When ScNaP₂S₆ (P-31c, #163) is calculated with a calculation of effective masses (r2SCAN on HSE06's structure, without spin-orbit coupling), the holes' distance to the next band at their edge is 0.00 eV.
When Ga₂CdSe₂ (R-3m, #166) is calculated with r²SCAN (remark: or more), the holes' distance to the next band at their edge is 3.00 eV.
When LaPS (Pnma, #62) is calculated with a calculation of effective masses (r2SCAN on HSE06's structure, without spin-orbit coupling), the holes' distance to the next band at their edge is 0.04 eV.
When ZnAg₂SiO₄ (Pc, #7) is calculated with a calculation of effective masses (r2SCAN on HSE06's structure, without spin-orbit coupling), the holes' distance to the next band at their edge is 0.10 eV.